Computed values

r2SCAN + T-matrix and Boltzmann transport predicts that Ni incorporated on the Si sublattice (Ni_Si) in zinc-blende silicon carbide (defect charge -1, spin moment 3 μ_B, concentration 1·10²⁰ cm⁻³, neglecting scattering by free electrons and holes) (remark: this method missed its lab check on dopants that give free carriers; leaves out scattering by the defect's spin or reorientation; may not be converged in the phonon mesh) has a lattice thermal conductivity at room temperature with defect scattering from the mass difference only of 311 W/m-K.

r2SCAN + T-matrix and Boltzmann transport gives Au incorporated on the Ga sublattice (Au_Ga) in indium gallium zinc oxide (space group R3m, #160) (modeled as ordered, uncharged defects at 1E20/cm³) (remark: this method missed its lab check; the real, disordered material conducts heat much less well) a κ_L (⊥ c, 300 K) of 18.3 W/m-K and a κ_L ∥ c at room temperature of 15.1 W/m-K.

HSE06 (partly with r2SCAN force constants) + T-matrix and Boltzmann transport predicts that Ca incorporated on the Si sublattice (Ca_Si) in zinc-blende GeSi (space group F-43m, #216) (ordered structure, neutral charge state, off-center Ca, defect concentration 1×10²⁰ cm⁻³) (remark: the same calculation in r2SCAN missed its lab check; rough, as its electronic state depends on the k-points; the real, disordered material conducts heat much less well; rough, as it relaxed to another structure than r2SCAN's; that move may be an artifact of one k-point; rough, as its distortion may be an artifact of one k-point) has a lattice thermal conductivity at room temperature with defect scattering from the mass difference only of 128 W/m-K and a lattice thermal conductivity at room temperature with defect scattering from force-constant changes only of 25.0 W/m-K.

PBEsol (partly with r2SCAN force constants) + T-matrix and Boltzmann transport gives K incorporated on the Al sublattice (K_Al) in α-aluminum oxide (charge state -2, off-center K, free-carrier scattering neglected, defect concentration 1×10²⁰ cm⁻³, directionally averaged) (remark: the same calculation in r2SCAN missed its lab check on dopants that give free carriers; the defect's scattering is probably a little low) a lattice thermal conductivity at room temperature with a boundary scattering length of 20 nm of 10.1 W/m-K, a lattice thermal conductivity at room temperature with a boundary scattering length of 100 nm of 15.7 W/m-K and a lattice thermal conductivity at room temperature with a boundary scattering length of 1000 nm of 22.9 W/m-K.

HSE06 (partly with r2SCAN force constants) + T-matrix and Boltzmann transport predicts that Ta on Al's site in wurtzite AlN (space group P63mc) (neutral, 2 unpaired electrons, 1e20 defects/cm³, averaged over directions) (remark: the same calculation in r2SCAN missed its lab check; leaves out scattering by the defect's spin or reorientation) has a lattice thermal conductivity at room temperature with defect scattering from the mass difference only of 122 W/m-K and a lattice thermal conductivity at room temperature with defect scattering from force-constant changes only of 200 W/m-K.

HSE06 (partly with r2SCAN force constants) + T-matrix and Boltzmann transport gives a Li interstitial defect (Li_i) in bixbyite indium(III) oxide (space group Ia-3, #206) (1E20 defects/cc, defect charge +1, free-carrier scattering off) (remark: the same calculation in r2SCAN missed its lab check on dopants that give free carriers; the defect's scattering is probably a little low) a lattice thermal conductivity at room temperature with a boundary scattering length of 20 nm of 3.56 W/m-K, a lattice thermal conductivity at room temperature with a boundary scattering length of 100 nm of 5.81 W/m-K and a lattice thermal conductivity at room temperature with a boundary scattering length of 1000 nm of 9.66 W/m-K.

r2SCAN + T-matrix and Boltzmann transport gives Te incorporated on the Sb sublattice (Te_Sb) in zinc-blende aluminum antimonide (1E20 defects/cc, defect charge +1, free-carrier scattering off) (remark: this method missed its lab check on dopants that give free carriers; the defect's scattering is probably a little low) a lattice thermal conductivity at room temperature with defect scattering from force-constant changes only of 54.3 W/m-K.

r2SCAN + T-matrix and Boltzmann transport gives Mg on Ga's site in alpha-Ga2O3 (space group R-3c) (charge -1, no free-carrier scattering, 1e20 defects/cm³) (remark: this method missed its lab check on dopants that give free carriers; the defect's scattering is probably a little low) a κ_L (⊥ c, 300 K) of 15.5 W/m-K and a κ_L ∥ c at room temperature of 16.4 W/m-K.

r2SCAN + T-matrix and Boltzmann transport predicts that Sc on Zn's site in wurtzite ZnO (space group P63mc) (charge +1, no free-carrier scattering, 1e20 defects/cm³, averaged over directions) (remark: this method missed its lab check on dopants that give free carriers; the defect's scattering is probably a little low) has a lattice thermal conductivity at room temperature with defect scattering from force-constant changes only of 41.3 W/m-K.

HSE06 (partly with r2SCAN force constants) + T-matrix and Boltzmann transport gives a B interstitial defect (B_i) in cubic diamond (carbon) (+1 charge state, excluding phonon scattering by free carriers) (remark: the same calculation in r2SCAN missed its lab check on dopants that give free carriers; from a small supercell, whose images affect the defect strongly) a lattice thermal conductivity κ_L (300 K, 1e17 defects/cm³) of 2590 W/m-K, a lattice thermal conductivity at room temperature for a defect concentration of 1 × 10¹⁸ cm⁻³ of 2390 W/m-K, a lattice thermal conductivity at room temperature for a defect concentration of 1 × 10¹⁹ cm⁻³ of 1530 W/m-K and a lattice thermal conductivity κ_L (300 K, 1e20 defects/cm³) of 594 W/m-K.

HSE06 (partly with r2SCAN force constants) + T-matrix and Boltzmann transport predicts that B incorporated on the O sublattice (B_O) in B1 magnesium oxide (1×10²⁰ cm⁻³ defects in the +3 charge state, B displaced on relaxation into an interstitial–vacancy-like pair, without phonon–carrier scattering) (remark: the same calculation in r2SCAN missed its lab check on dopants that give free carriers; the defect's scattering is probably a little low) has a lattice thermal conductivity at room temperature with defect scattering from force-constant changes only of 35.2 W/m-K.